## an As dangling bond (backed by two Ga) near the interface of Al2O3 on As-terminated GaAs(001), 0.7 Å into the GaAs from interface 1, the upper As-terminated (001) face of GaAs against Al2O3, total charge 0, reaction: among the atoms of As• + NH3, a step that breaks As-As, Al-N and N-H and forms As-N, As-H and Al-N
r2SCAN+rVV10 results
remark: one path at one site in one model; a more direct path may be much lower; not checked against measurements
energy of the transition state with respect to the neutral dangling bond plus free NH3: 1.74 eV

## Ge dangling bond back-bonded to two Ge and one O near the SiO2/Ge(001) interface, 0.6 Å into the Ge from interface 1, total charge 0, reaction: Ge• + NH3 → Ge-NH2 + H
r2SCAN results
remark: one path at one site in one model; the bonds that change differ from those named; the released atom ends up bonded, not free; not checked against measurements
energy of the transition state with respect to the neutral dangling bond plus free NH3: 1.54 eV
final-state energy relative to the isolated neutral dangling bond and gas-phase NH3: 1.17 eV